Computed values

Σ5 (210)[001] symmetric tilt grain boundary in CsCl-type RhAl
functional: r2SCAN meta-GGA
r_void,max (void center to nearest nucleus): 2.11 Å

SiI on Si-terminated tetragonal MoSi2(112)
functional: rev-vdW-DF2
remark: the surface itself rearranges; some starts fell apart, so it may be short-lived
sum of net atomic Bader charges over the adsorbate: -0.15 e
adsorption-induced work function shift Δφ for a surface area of 1.24 nm² per adsorbate: 0.14 eV
top harmonic vibrational frequency of the adsorbed species: 390 cm⁻¹

WF6 adsorbed on bare rutile SnO2(110), coverage 0.78 per nm², intact
functional: rev-vdW-DF2//r2SCAN+rVV10
remark: not checked against measurements; partly dissociated, with a bond stretched by over 18%; depends on the slab's thickness
adsorption energy E_ads (negative = exothermic): -1.08 eV

Si(100)-(2×1), with one OH and one H on each dimer, and every OH on the same side of the row, surface O atom (bonded to 2 Si; 1.4 Å below the adsorbate-free surface's top heavy atom) beside reacted H2O2 (split into 2 × OH (on Si)), coverage 0.85 per nm²
functional: r2SCAN ΔSCF on r2SCAN+rVV10 geometries
remark: other products may be lower
O 1s binding energy (referenced to the vacuum level of the adsorbate-free surface, calibrated to one measured line): 535.76 eV

hafnon (HfSiO4), V_O–V_Si pair, minimum-energy configuration at every charge state
functional: DD-r2SCAN
remark: not checked against measurements
relaxation volume ΔV_rel of the -2 charge state, Fermi energy at the valence band edge: 5.6 Å3
relaxation volume ΔV_rel of the -2 charge state, Fermi energy at the conduction band edge: -2.2 Å3
formation energy shift per percent of tensile biaxial (001) strain, q = -2, at EF = EV: -98 meV/%
strain derivative of the defect formation energy for uniaxial stress along [100] (tensile strain positive), charge state -2, EF at the VBM, minimum over defect orientations: -89 meV/%
formation energy change per unit tensile strain under [100] uniaxial stress, highest value over orientations, q = -2, EF at the valence band maximum: -4 meV/%

Si–Ga pair (neutral atoms, isolated), b = 0 trajectory on the lowest electronic state found, as a function of relative translational energy
functional: scalar-relativistic CCSD(T)
remark: not checked against measurements; less sure, as one determinant describes the pair poorly
apsis of the collision at 300 eV: 0.690 Å

Zr in place of Al at the 180° domain wall on (21-30) in wurtzite AlN, an IDB* with a kink every 2½ cells, whose step moves those kinks, charge +1, one defect per 82 Å² of wall
functional: r2SCAN on r2SCAN+rVV10 geometries
remark: not checked against measurements; uncorrected for its images' field, which can attract the wall
binding energy of the defect to the domain wall, positive for attraction: 0.043 eV
energy difference between the two domains (absolute value): 0.000 eV

Si-terminated fluorite CoSi2(111) / 4 atomic planes of bcc Mo(110) / Si-terminated fluorite CoSi2(111) junction, stacking sequence from the bottom, 8:15:8 surface-cell match, coherency strain at most 3%, relative azimuthal rotation of close-packed rows between neighbours 5° then 5°, untwinned leads of identical orientation
functional: RPBE
remark: the same calculation in r2SCAN missed its lab check; an idealized interface
work of adhesion Wad between the Mo layer and the top CoSi2 layer: 3.06 J m-2